Compound & System & Functional & Remark & Length of the shortest zinc–oxygen bond [angstrom] & Longest Zn–O bond [angstrom] & Zn(surface)-N(adsorbate) bond distance [angstrom] \\
\hline
InGaZnO$_4$ (amorphous, bare surface) & surface Zn atom (bonded to 3 O, and to N of the adsorbate; 1.7 Å below the adsorbate-free surface's top heavy atom) beside intact adsorbed N2O, surface coverage 0.86 nm⁻² & r²SCAN+rVV10 & one small patch, and a learned potential made the glass & 1.88 & 1.98 & 2.17 \\